{"compound": "B–N bond cleavage in B(NH2)2–NHB(NH2)2 (cluster model of BN) by aqueous HF", "system": "explicit solvation by 3 further H2O, 1 mol dm⁻³ etchant, by an associative mechanism", "method": "ωB97M-V/SMD//B3LYP-D4", "remark": "this method missed its lab check", "relative Gibbs energy of the post-reaction complex (25 °C, separated reactants as zero) [kJ mol⁻¹]": -45.9}
{"compound": "the reaction Ni(EtCp)2* + H* → Ni(EtCp)* + EtCpH* on Ni/Si-terminated NiSi(111) precovered with 2.6 H per nm²", "system": "1.54 nm² cell, EtCpH: 1-ethylcyclopentadiene", "method": "rev-vdW-DF2", "remark": "this method missed its lab check on clean surfaces' barriers; the layer rearranges into a higher form than its reference, and a lower one may exist; the barrier may be too low, as DFT didn't follow the whole path; DFT didn't follow the whole path; the saddle is mainly another motion than the bond's breaking", "ΔE‡ from the separately adsorbed reactants [eV]": 1.14}
{"compound": "non-crystalline Ga-Zn oxide of metal composition Ga:Zn = 1:1", "system": "O atom (neighbours Ga at 1.82 Å (which has 4 O), Zn at 1.89 Å (4 O), Zn at 1.96 Å (4 O)), defect-free, melt-quenched sample 4, broadened by 1 eV, energy scale aligned to the experimental peak of ZnO", "method": "r2SCAN with half a core hole", "remark": "such values missed their lab check; a learned potential made the glass", "O K-edge absorption threshold (taken at a cross-section of 0.25 Mb) [eV]": 532.35, "center of gravity of the O K-edge absorption from 528 to 548 eV [eV]": 539.04, "1st peak energy in O K-XANES (of 2 peaks) [eV]": 537.4, "absorption peak position E_peak at the O K edge (peak 2 of 2) [eV]": 544.1}
{"compound": "*RuH2(PF3)4 → *RuH(PF3)4 + *H on Ru(0001) predosed with oxygen to 7.5 atoms nm⁻²", "system": "A = 1.59 nm²", "method": "optB88-vdW//rev-vdW-DF2", "remark": "the same calculation in rev-vdW-DF2 missed its lab check on clean surfaces' barriers", "saddle-point energy with respect to the gaseous reactant [eV]": -0.61}
{"compound": "Ga_Si near the SiO2/Al0.25Ga0.75N heterointerface on the polar faces", "system": "1.2 Å into amorphous SiO2 from interface 2 (N face, (000-1), of Al0.25Ga0.75N), site bonded to 1 N + 3 O", "method": "DFT-HSE06", "remark": "one site in one model; this method missed its lab check", "a_iso (17O, atom with the most spin, q = 0) [MHz]": -53.9}
{"compound": "corundum (alumina)", "system": "Na_Al center, charge 0, spin 1, about C1 symmetry, nucleus: Al with 6 O at 1.78 to 2.03 Å, 1.96 Å from the atom with the most spin, mean of 2 alike", "method": "DFT-HSE06", "aluminum-27 nuclear quadrupole coupling eQV_zz/h [MHz]": 4.70, "EFG asymmetry (V_xx − V_yy)/V_zz": 0.86, "∫(ρ↑ − ρ↓) dV over the atom's Voronoi cell [electrons]": -0.007, "site-projected net spin of s character (PAW sphere) [electrons]": -0.002, "PAW-sphere p spin population of the atom [electrons]": -0.003, "atomic d spin population ρ_d (PAW sphere) [electrons]": -0.002}
{"compound": "baddeleyite (zirconia)", "system": "Ir_Zr center, total magnetic moment 2 μB for q = +1 and 1 μB for q = 0", "method": "DFT-HSE06", "remark": "the spin is unsure", "trap level E_t − E_v (0/+) [eV]": 1.75, "trap depth E_c − E_t (0/+) [eV]": 3.54}
{"compound": "orthorhombic (Pca2_1) HfO2(001) ferroelectric capacitor with N-terminated TaN(111) electrodes at zero bias", "system": "thickness: 8 cation planes, electrodes: TaN (B1) strained to the film, model: abrupt single-domain, P reference: cubic fluorite", "method": "PBEsol on r2SCAN+rVV10 geometries", "remark": "not checked against measurements; an electrode reconstructed", "normal component of the electric field within the film (negative if directed against the polarisation) [MV/cm]": 11.1}
{"compound": "NH2/NH-bearing β-Si3N4(0001) (6.0 and 6.0 per nm² respectively) after 6.0 exchanges per nm² of NH2 for Cl", "system": "one impact of a neutral 50 eV Ar atom, normal incidence, aimed 0.1 Å from the highest Si atom, on a line passing 1.00 Å from an Cl 1.7 Å above the top and 0.10 Å from an Si 0.1 Å below the top, slab at 0 K, depths below the host's highest atom, negative above it", "method": "r2SCAN molecular dynamics", "remark": "one trajectory, not a mean", "increase in potential energy at t = 320.9 fs [eV]": 14.80}
{"compound": "amorphous Al2O3 film with TiN(001) top and bottom electrodes and 5.2 × 10¹⁴ cm⁻² of extra oxygen", "system": "Ti atom (bonded to 4 N at 1.98 to 2.17 Å and 2 O at 2.15 to 2.22 Å; 3.2 Å from the defect's centre; in the electrode's outer plane) at Al on N's site (2.1 Å into the amorphous Al2O3 from the electrode's outer plane) in a stack", "method": "r2SCAN ΔSCF", "remark": "atoms' shifts narrowly missed their lab check; one small model of the interface; the stack has a lower, rebuilt form; includes a wider rearrangement of the stack; atoms move off their sites", "Ti 2p core-level shift relative to the same atom in the defect-free structure [eV]": -0.53}
{"compound": "borophosphosilicate glass (BPSG) with 3 B and 2 P atoms per 14 Si atoms (Si28B6P4O75 cell)", "system": "reaction B-O + CH3OH → B-OCH3 + H-O of one molecule with one B-O bond, one representative bond, r = 1.36 Å, attacked atom B (neighbors O ×3), leaving atom O (neighbors B ×1, Si ×1, bond angle 124°)", "method": "PBE0-D3(BJ) on r2SCAN+rVV10 geometries", "remark": "the same calculation in r2SCAN+rVV10 missed its lab check on reaction energies; the glass is a bond-switching model", "reaction energy ΔE referenced to the isolated molecule and the bare glass, negative if favorable [eV]": 0.11}
{"compound": "SiCl4 adsorbed on silicon-terminated CoSi2(111) with a precoverage of 3.4 ethylcyclopentadienyl per nm²", "system": "A = 1.49 nm²", "method": "rev-vdW-DF2", "remark": "this method missed its lab check on clean surfaces; the layer has a lower arrangement that the search missed", "ΔE_ads (negative for stable adsorption) [eV]": -0.37}